First-principles data

* (010) Ba$_{2}$HgO$_{2}$Br$_{2}$ surface (C2/m), 10.6 Å film: r2SCAN+D4 calculated smallest direct gap 3.618 eV
* Ca$_{3}$Hg$_{2}$AsP$_{3}$ (Cm): DFT-r2SCAN calculated density 5.595 g/cm3, average nearest-neighbor distance 2.665 Å, lattice constant a 15.50 Å, b 4.289 Å, c 6.682 Å, ∠(a, c) of the conventional cell 112.9 deg
* Mo$_{2}$CoNiSi$_{2}$ (R3m), Sb dopant on a Si site (Sb$_{\mathrm{Si}}$) (4-fold site), 1 in 8: DFT-HSE06 (remark: doubtful: the k-mesh, or the interpolation on it, may be too coarse) near-Fermi-level density of states (DOS, window half-width ≈ 0.4 eV) 0.642 states/eV per atom
* MnCo$_{2}$Ge (Fm$\bar{3}$m): PBEsol+DMFT maximum PM-phase persistent d-shell moment 3.365 μ_B, highest instantaneous on-site magnetic moment of the d electrons 3.551 μ_B
* ZnIn$_{2}$ (Fm$\bar{3}$m), Hg dopant on an In site (Hg$_{\mathrm{In}}$), 1 in 16: DFT-PBEsol (remark: doubtful) near-Fermi-level density of states (DOS, window half-width ≈ 0.4 eV) 0.343 states/eV per atom
* BeCu$_{2}$I$_{4}$ (I$\bar{4}$2m): SevenNet-0 (machine-learned potential) (remark: without LO-TO splitting) highest phonon wavenumber at q = 0 (without LO–TO splitting) 439 1/cm
* CaMgLaAg (P4mm), In dopant on a Mg site (In$_{\mathrm{Mg}}$), 1 in 8: DFT-r2SCAN lattice constant a 3.806 Å, c 7.901 Å, ⟨d$_{NN}$⟩ (dopant site, 14-fold coordination) 3.604 Å, relative change in mean atomic volume -0.525 %
* Mg$_{2}$In$_{2}$La$_{2}$PtLi (P1): HSEsol near-Fermi-level density of states (DOS, window half-width ≈ 0.4 eV) 0.477 states/eV per atom